Simulation summary

Rh$_2$Ir$_2$Pt$_2$Al$_7$ (space group R$\bar{3}$m, rhombohedral) by DFT-r2SCAN -> net magnetic moment μ 0.00 μB/atom
NaTl$_2$InSe$_4$ (space group I422, tetragonal) by DFT-r2SCAN -> V/N 27.3 Å^3/atom
Ba$_3$Bi$_2$Si$_3$O$_{12}$ (space group P$\bar{3}$, trigonal) by an optimally tuned hybrid (PBE-based, with a spin-orbit correction) -> calculated lowest direct band gap minus fundamental band gap from the optimally tuned hybrid 0.25 eV
K2AgVS4 (space group Fddd) by DFT-PBE -> volumetric mass density 2.77 g/cc, energy above the convex hull of competing phases -32 meV per atom, atomisation energy per atom 3.70 eV atom⁻¹
SrNi5Sb3 (space group Cmcm) by DFT-r2SCAN -> V/N 17.8 Å^3/atom
LaGdF$_6$ (space group P$\bar{6}$m2, hexagonal) by DFT-HSE06 -> net magnetic moment μ 0.88 μB/atom
YOBr (space group Pmmn, orthorhombic) by r²SCAN+D3 -> formation energy -3.18 eV atom⁻¹
InTaO$_3$ (space group Pm$\bar{3}$m, cubic) by r²SCAN+rVV10 -> volumetric mass density 8.75 g/cc, energy above the convex hull of competing phases 200 meV per atom, atomisation energy per atom 6.24 eV atom⁻¹